According to r²SCAN, Ba2MgSi3Zn4 (space group P-4m2, tetragonal) has an absorption cross section per unit volume of a small sphere in water from 400 to 700 nm of 12 μm²/μm³ and an absorption cross section per unit volume of a small sphere in water from 700 to 1350 nm of 5.5 μm²/μm³.
At the r²SCAN+rVV10 level, As3CTe4Y8 (space group R-3m, rhombohedral) shows an absorption cross section per unit volume of a small sphere in water from 400 to 700 nm of 11 μm²/μm³ and an absorption cross section per unit volume of a small sphere in water from 700 to 1350 nm of 10 μm²/μm³.